compound & system & theory & remark & result \\
\hline
bare W(110) surface & reaction HfCp(NMe2)3 → C11H22HfN3* + H* (by C-H scission; HfCp(NMe2)3 = (cyclopentadienyl)tris(dimethylamido)hafnium) at a full inhibitor layer of pyridine (bound by pyridine → C5H4N* + ½ H2; 4.7 per nm²), less one molecule per cell,, A = 1.48 nm², P = 10 Pa & transition-state theory on r²SCAN+rVV10 & not checked against measurements; a product has no bond to the surface, and might desorb; the inhibitors move aside, over an unknown barrier; with estimated vibrations & log10 of the backward rate constant (s⁻¹) at 250 °C 6.3 \\
amorphous HfO2 with 6.7 OH per 100 Å² of surface & reaction MoO2Cl2 → MoO2Cl* + Cl* at a full inhibitor layer of trimethoxy(propyl)silane (bound by Si(nPr)(OMe)3 + H* → SiC5H13O2* + CH4O; 2.5 per nm²), A = 1.19 nm², P = 10 Pa & transition-state theory on rev-vdW-DF2//r²SCAN+rVV10 & not checked against measurements; from a constrained structure, not a true saddle; in the adsorbed product the ligand only bridges to the surface; one patch of a glass that a learned potential made; the top may be a constrained point on the way into the layer; with estimated vibrations & log10 of the backward rate constant (s⁻¹) at 400 °C 5.6 \\
bare Mo(110) surface & reaction WF6 → WF5* + F*, A = 1.12 nm², P = 10 Pa & transition-state theory on r²SCAN+rVV10 & this method missed its lab check on sticking probabilities; a higher saddle may lie on the way; a lower path may exist & log10 of the backward rate constant (s⁻¹) at 250 °C 4.1 \\
amorphous Al2O3 with 7.2 OH per 100 Å² of surface & reaction O-H* + MoO2Cl2 → O-MoO2Cl* + HCl at a full inhibitor layer of CF3COOH (bound by CF3COOH + OH* → C2O2F3* + H2O; 3.6 per nm²), A = 1.11 nm², P = 10 Pa & transition-state theory on HSE06-D3(BJ)//r²SCAN+rVV10 & not checked against measurements; an unconfirmed saddle; one patch of a glass that a learned potential made; other bonds change too; the slab has a lower form; with estimated vibrations & log10 of the backward rate constant (s⁻¹) at 400 °C 7.3 \\
bare Cu(111) surface & reaction HfCp(NMe2)3 → C11H22HfN3* + H* (by C-H scission; HfCp(NMe2)3 = (cyclopentadienyl)tris(dimethylamido)hafnium) at a full inhibitor layer of 1,3-dimethylimidazol-2-ylidene (bound by IMe → C5H7N2* + ½ H2; 3.4 per nm²), less one molecule per cell,, A = 1.48 nm², P = 10 Pa & transition-state theory on r²SCAN+rVV10 & not checked against measurements; a higher saddle may lie on the way; a product has no bond to the surface, and might desorb; an unconfirmed saddle; the inhibitors move aside, over an unknown barrier; with estimated vibrations & log10 of the backward rate constant (s⁻¹) at 250 °C 8.6 \\
clean TiN (100) facet & reaction [C2H5S]* + Ru(tmm)(CO)3 → [C2H5S]Ru(tmm)(CO)2* + CO (Ru(tmm)(CO)3 = tricarbonyl(trimethylenemethane)ruthenium) at a full inhibitor layer of ethanethiol (bound by EtSH → C2H5S* + ½ H2; 5.0 per nm²), A = 1.78 nm², P = 10 Pa & transition-state theory on rev-vdW-DF2//r²SCAN+rVV10 & not checked against measurements; an unconfirmed saddle; other bonds change too; with estimated vibrations & log10 of the backward rate constant (s⁻¹) at 250 °C 6.6; log10 of the probability of reaction per gas-surface collision at 250 °C -24.6 \\
bare Ru(0001) surface & reaction Ru(PhEt)(Et-chd) → Ru(PhEt)* + Et-chd* (Ru(PhEt)(Et-chd) = (1-ethyl-1,4-cyclohexadiene)(ethylbenzene)ruthenium), A = 1.01 nm², P = 10 Pa & transition-state theory on optB88-vdW//r²SCAN+rVV10 & r2SCAN+rVV10 missed its lab check on sticking probabilities; a higher saddle may lie on the way & log10 of the backward rate constant (s⁻¹) at 250 °C -8.5; log10 of the probability of reaction per gas-surface collision at 250 °C 0.0 \\
amorphous Si3N4 with 4.3 NH2 and 4.3 NH per nm² & reaction BuNH2 → C4H11N* (in which the surface's N-Si bond parts; BuNH2 = butylamine), 1.16 nm² cell, gas at 10 Pa & transition-state theory on optB88-vdW//r²SCAN+rVV10 & r2SCAN+rVV10 missed its lab check on sticking probabilities; its edge-sharing tetrahedra may be unusually reactive; one patch of a glass that a learned potential made; other bonds change too; the slab has a lower form & log10 of the backward rate constant (s⁻¹) at 250 °C -1.5 \\
amorphous SiO2 with 4.1 OH per nm² & reaction O-H* + Ru(acac)3 → O-Ru(acac)2* + Hacac (Ru(acac)3 = tris(acetylacetonato)ruthenium) at a full inhibitor layer of (dimethylamino)trimethylsilane (bound by SiMe3(NMe2) + H* → SiC3H9* + C2H7N; 2.8 per nm²), less one molecule per cell,, 1.45 nm² cell, gas at 10 Pa & transition-state theory on HSE06-D3(BJ)//r²SCAN+rVV10 & not checked against measurements; from a constrained structure, not a true saddle; one patch of a glass that a learned potential made; the slab has a lower form; the top may be a constrained point on the way into the layer; with estimated vibrations & log10 of the backward rate constant (s⁻¹) at 250 °C 3.8; log10 of the probability of reaction per gas-surface collision at 250 °C -20.6 \\
clean C54-TiSi2(001) surface & reaction Ru(EtCp)(NC4H4) → C11H12NRu* + H* (by C-H scission; Ru(EtCp)(NC4H4) = (ethylcyclopentadienyl)(pyrrolyl)ruthenium), A = 1.57 nm², P = 10 Pa & transition-state theory on rev-vdW-DF2//r²SCAN+rVV10 & this method missed its lab check on sticking probabilities; its electronic state is in doubt; other bonds change too; the slab has a lower form & log10 of the backward rate constant (s⁻¹) at 250 °C 10.1 \\
hydroxylated m-ZrO2(-111), bridging OH coverage 4.5 nm⁻² & reaction O-H* + Hf(NMe2)4 → O-Hf(NMe2)3* + HNMe2 (Hf(NMe2)4 = tetrakis(dimethylamido)hafnium), A = 1.33 nm², P = 10 Pa & transition-state theory on rev-vdW-DF2//r²SCAN+rVV10 & this method missed its lab check on sticking probabilities & log10 of the backward rate constant (s⁻¹) at 250 °C 7.0; log10 of the probability of reaction per gas-surface collision at 250 °C 0.0 \\
amorphous TiO2 with 4.1 OH per 100 Å² of surface & reaction O-H* + Mo(NMe2)4 → O-Mo(NMe2)3* + HNMe2 (Mo(NMe2)4 = tetrakis(dimethylamido)molybdenum), A = 1.46 nm², P = 10 Pa & transition-state theory on rev-vdW-DF2//r²SCAN+rVV10 & this method missed its lab check on sticking probabilities; a lower path may exist; one patch of a glass that a learned potential made & log10 of the backward rate constant (s⁻¹) at 250 °C 5.7; log10 of the probability of reaction per gas-surface collision at 250 °C 0.0 \\
bare NiSi(010) surface, indexed in Pnma with b as the shortest axis & reaction MoCl5 → MoCl4* + Cl* at a full inhibitor layer of (dimethylamino)trimethylsilane (bound by SiMe3(NMe2) → SiC5H14N* + ½ H2; 0.9 per nm²), A = 1.13 nm², P = 10 Pa & transition-state theory on optB88-vdW//r²SCAN+rVV10 & not checked against measurements; an unconfirmed saddle; other bonds change too; the slab has a lower form; with estimated vibrations & log10 of the backward rate constant (s⁻¹) at 400 °C 10.7 \\